DFT results

With r2SCAN, we obtain for Nb self-diffusion along the Σ5 (210)[001] symmetric tilt grain boundary in bcc Nb (remark: this method missed its lab check) a vacancy formation energy of Nb of 1.08 eV and a self-interstitial formation energy E_f^SIA of Nb of 0.65 eV.